Compound, Space group, Method, Mixing enthalpy with respect to P1 Ag2HPS4 and P1 Cu2HPS4 [meV/atom]
CuAgHPS4, P1, OFR2, 1.369